First-principles data

rVV10 run on PbSe, sheet, +1% in-plane uniaxial strain perpendicular to the shortest lattice vector, other dimensions fixed finished: mean electron effective mass = 0.13 m_e
GGA-PBEsol run on CrCuO2 [C2/m, #12], -1% (001) biaxial strain finished: mean electron effective mass = 0.93 m_e
PBEsol+D3(BJ) run on Sb2Te3, sheet finished: mean electron effective mass = 0.09 m_e
GGA-PBEsol run on wurtzite CSn, +0.75% (0001) biaxial strain finished: mean electron effective mass = 0.09 m_e
GGA-PBE run on NaLiTa2O6 [R3] finished: mean electron effective mass = 0.90 m_e
GGA-PBE run on AsLaS3 [P21/m, #11] finished: mean electron effective mass = 0.44 m_e
GGA-PBE run on CuHfN2Na [P-4m2, #115] (remark: doubtful: the gap is so narrow that the bands may be inverted) finished: mean electron effective mass = 0.27 m_e
rev-vdW-DF2 run on AlB4N5 [Cm, #8] finished: mean electron effective mass = 0.88 m_e
PBE+D3(BJ) run on Cu7InO4 [C2/m, #12] finished: mean electron effective mass = 0.23 m_e
LAK run on Bi2O6SrTi [R32, #155] finished: mean electron effective mass = 1.01 m_e
GGA-PBE run on AlAs5Ga7P3 [Pm, #6], +2% (001) biaxial strain finished: mean electron effective mass = 0.06 m_e
GGA-PBEsol run on SbScSe2Te, sheet finished: mean electron effective mass = 0.16 m_e
GGA-PBE run on Al2As3Ga [Imm2, #44] (remark: doubtful) finished: mean electron effective mass = 0.09 m_e
r2SCAN meta-GGA run on HfO4Si [P21/m, #11] (remark: doubtful) finished: mean electron effective mass = 1.52 m_e
GGA-PBE run on ordered MgSe0.75Te0.25 [P3m1, #156] finished: mean electron effective mass = 0.19 m_e
GGA-PBE run on Mg2CdHg2Te5 [I-4m2], -1.5% biaxial strain in the (110) plane finished: mean electron effective mass = 0.07 m_e